| crystal | system | method | remark | log10 of the forward rate constant from the adsorbed state (s⁻¹) at 250 °C |
|---|---|---|---|---|
| OH-terminated amorphous SiO2 (4.1 OH nm⁻²) | reaction O-[C3H9Si]* + HfCp2Cl2 → O-Hf(C5H5)2Cl* + [C3H9Si]Cl (HfCp2Cl2 = dichlorobis(cyclopentadienyl)hafnium) at a full inhibitor layer of (dimethylamino)trimethylsilane (bound by SiMe3(NMe2) + H* → SiC3H9* + C2H7N; 2.8 per nm²), less one molecule per cell,, 1.45 nm² surface unit cell, gas-phase pressure of 10 Pa | transition-state theory on ωB97M-V//r²SCAN+rVV10 | not checked against measurements; a higher saddle may lie on the way; one patch of a glass that a learned potential made; the slab has a lower form; with estimated vibrations | -17.1 |